Calculated properties

| compound | space group | case | measured | functional | remark | result |
|---|---|---|---|---|---|---|
| Cu₂STe | R3m | - | - | revTPSS | - | volume 20.5 Å³/atom |
| wurtzite zinc oxide | - | +1.6% equibiaxial strain in (112̄0), other strain components zero | unstrained ZnO (wurtzite, P63mc): band gap 3.4 eV (300 K) | r2SCAN meta-GGA | - | calculated smallest direct gap 1.143 eV |
| Cu₃HfS₄ | P4̄3m | - | - | PBEsol+SOC | doubtful: it includes the strain energy of another functional's geometry | formation energy -0.61 eV/atom |
| Na2PbSe2O8 | R-3m | - | - | r2SCAN meta-GGA | - | hole mass (harmonic mean over directions) 2.095 m_e |
| ZnMnNiY | R3m | - | - | r2SCAN meta-GGA | - | density 6.189 g/cm³; mean distance to the nearest neighbour 2.561 Å; lattice constant a 4.233 Å; lattice constant c 13.90 Å; mean distance from the Mn site to its 10 nearest neighbours 2.752 Å |
| HgBaPH | P4/nmm | - | - | HSE06 hybrid DFT | doubtful: the gap is so narrow that the bands may be inverted | electron effective mass 0.18 m_e |
| K2NiF4-type barium orthostannate | - | +0.5% strain applied along the [001] axis | - | GW (G₀W₀@HSE06) | - | calculated smallest direct gap 5.426 eV |
| CaSr₇N₄ | R3m | - | - | GGA-PBEsol | - | formation energy -0.65 eV/atom |